AuLaSiH (P-3m1, #164) by r²SCAN -> density ρ 8.61 g/cc, formation energy with respect to competing phases -23 meV per atom, total density of states (TDOS) at E_F 0.32 per eV per atom
Al2Ir3La (P6/mmm, #191) by GGA-PBE -> density ρ 11.95 g/cc, formation energy with respect to competing phases 14 meV per atom, cohesion energy 6.35 eV per atom, total density of states (TDOS) at E_F 0.65 per eV per atom
CrPTe3 (C2/m) by r²SCAN+rVV10 -> density ρ 5.62 g/cc, cohesion energy 3.12 eV per atom, total density of states (TDOS) at E_F 0.356 per eV per atom
PbV2O6 (C2/m) by r²SCAN -> density ρ 4.90 g/cc, formation energy with respect to competing phases 16 meV per atom, cohesion energy 5.53 eV per atom [experiment: PbV2O6 (Pnma): density = 5.88 g/cm³]
Li2Hf3ON4 (Immm) by r²SCAN -> density ρ 9.42 g/cc, formation energy with respect to competing phases 13 meV per atom, cohesion energy 6.44 eV per atom
strontium tetrafluoroborate (Sr(BF4)2) (I4/m, #87) by r²SCAN -> density ρ 2.48 g/cc, cohesion energy 5.40 eV per atom
Ba2FeIO6 (Cm) by r²SCAN -> density ρ 6.28 g/cc, cohesion energy 4.54 eV per atom
TiCaN2 (P4/nmm, #129) by r²SCAN+rVV10 -> density ρ 3.61 g/cc, formation energy with respect to competing phases -85 meV per atom, cohesion energy 5.88 eV per atom
GaIn2FeSe4 (P1, #1) by r²SCAN+rVV10 -> density ρ 5.37 g/cc, formation energy with respect to competing phases 160 meV per atom, cohesion energy 3.44 eV per atom
AlMo2ScC2 MAX phase by r²SCAN -> density ρ 6.26 g/cc, formation energy with respect to competing phases 3 meV per atom, cohesion energy 6.12 eV per atom, total density of states (TDOS) at E_F 0.51 per eV per atom
gamma0-lithium magnesium orthosilicate by r²SCAN -> density ρ 2.59 g/cc, formation energy with respect to competing phases -20 meV per atom, cohesion energy 5.43 eV per atom
ScAlB4 (Immm) by r²SCAN -> density ρ 3.42 g/cc, cohesion energy 5.87 eV per atom, total density of states (TDOS) at E_F 0.211 per eV per atom
SrKSbO3 (R3m, #160) by r²SCAN+rVV10 -> density ρ 4.16 g/cc, cohesion energy 4.48 eV per atom
PdMgLi2 (Fm-3m, #225) by r²SCAN -> density ρ 3.95 g/cc, formation energy with respect to competing phases 74 meV per atom, cohesion energy 2.53 eV per atom, total density of states (TDOS) at E_F 0.35 per eV per atom
K3VO3S (P21/m) by r²SCAN+rVV10 -> density ρ 2.58 g/cc, formation energy with respect to competing phases -24 meV per atom, cohesion energy 4.61 eV per atom
AlB2P3O12 (Cc, #9) by r²SCAN+rVV10 -> density ρ 2.17 g/cc, formation energy with respect to competing phases 54 meV per atom, cohesion energy 5.99 eV per atom
lutetium(III) chloride (LuCl3) (Cmcm, #63) by r²SCAN+rVV10 -> density ρ 5.11 g/cc, formation energy with respect to competing phases 21 meV per atom, cohesion energy 4.73 eV per atom [experiment: LuCl3 (C2/m): density = 3.98 g/cm³]
Ca2NaSiN3 (C2/m, #12) by r²SCAN -> density ρ 3.09 g/cc, cohesion energy 4.59 eV per atom
AgTlI2 (I4/mcm, #140) by r²SCAN+rVV10 -> density ρ 7.14 g/cc, formation energy with respect to competing phases -2 meV per atom, cohesion energy 2.62 eV per atom
OsLu2CF2 (Immm, #71) by r²SCAN+rVV10 -> density ρ 11.67 g/cc, formation energy with respect to competing phases 69 meV per atom, cohesion energy 6.74 eV per atom, total density of states (TDOS) at E_F 0.25 per eV per atom
Zr(OH)2F2·5H2O (P2/c, #13) by r²SCAN+rVV10 -> density ρ 2.35 g/cc, formation energy with respect to competing phases 16 meV per atom, cohesion energy 4.12 eV per atom
K2RbAs (Fm-3m, #225) by r²SCAN+rVV10 -> density ρ 3.02 g/cc, formation energy with respect to competing phases -1 meV per atom, cohesion energy 1.89 eV per atom
IrOsThCe (Amm2, #38) by r²SCAN -> density ρ 14.00 g/cc, formation energy with respect to competing phases 61 meV per atom, cohesion energy 6.89 eV per atom, total density of states (TDOS) at E_F 0.68 per eV per atom
In3Zr (Pm-3m, #221) by r²SCAN -> density ρ 8.07 g/cc, formation energy with respect to competing phases 56 meV per atom, cohesion energy 3.50 eV per atom, total density of states (TDOS) at E_F 0.49 per eV per atom